wurtzite GaN (P63mc), As on N's site next to interstitial N, net spin 0 μB at charge +1 and 1 μB at charge 0, in a metastable form at charge +1 / HSE06 (remark: the pair isn't bound at some charges; such barriers missed their lab check, and real ones can be far lower) / classical thermal barrier for electron capture from the 1D configuration-coordinate model, starting charge state +1 0.73 eV / activation barrier for capture of an electron at charge +1, Marcus model 0.82 eV / classical activation energy for hole capture at charge 0, from the CC diagram 0.68 eV / Marcus-theory energy barrier to hole capture, initial charge 0 0.55 eV
m-hafnium oxide, C–vacancy complex (C_O–Vac_O), 3-fold Hf-coordinated O site (mean distance 2.08 Å) and 3-fold Hf-coordinated O site (mean distance 2.08 Å), total magnetic moment 1 μB for q = +3 and 0 μB for q = +2, metastable configuration for q = +2 / HSE06 (remark: it has rearranged away from the named sites; one charge is never the lowest (negative U); the host also self-traps holes; from an extrapolated curve; such barriers missed their lab check, and real ones can be far lower) / classical activation energy for hole capture at charge +2, from the CC diagram 0.54 eV